DFT results

r2SCAN, from the optical spectrum run on Li2PtSi (P6_3/mmc) finished: plasma energy of the free electrons = 6.87 eV
r2SCAN+rVV10, from the optical spectrum run on Ca2Pt2Cd (Immm) finished: plasma energy of the free electrons = 5.08 eV
r2SCAN, from the optical spectrum run on Li6Co7Al16 (Fm-3m) finished: plasma energy of the free electrons = 2.92 eV
PBE, from the optical spectrum run on LuBN (Cmcm), wavelength: 633, thickness: 10 finished: plasma energy of the free electrons = 4.81 eV
r2SCAN, from the optical spectrum run on BaPd2Ge2 (I4/mmm) finished: plasma energy of the free electrons = 4.89 eV
r2SCAN, from the optical spectrum run on CaPdAs (Pnma) finished: plasma energy of the free electrons = 3.71 eV
r2SCAN, from the optical spectrum run on skutterudite nickel triphosphide, wavelength: 633, thickness: 10 finished: plasma energy of the free electrons = 2.66 eV
PBEsol, from the optical spectrum run on Th3Ru (Cmcm), wavelength: 633, thickness: 10 finished: plasma energy of the free electrons = 4.07 eV
r2SCAN, from the optical spectrum run on hP12-WB2 (P63/mmc) finished: plasma energy of the free electrons = 5.72 eV
r2SCAN+rVV10, from the optical spectrum run on ScTaCN (P4/nmm), wavelength: 633, thickness: 10 finished: plasma energy of the free electrons = 4.90 eV
r2SCAN+rVV10, from the optical spectrum run on Hg2CdSbF6 (P-31m) finished: plasma energy of the free electrons = 5.02 eV
PBEsol, from the optical spectrum run on CaY2C6 (C2/m), wavelength: 532, thickness: 10 finished: plasma energy of the free electrons = 4.85 eV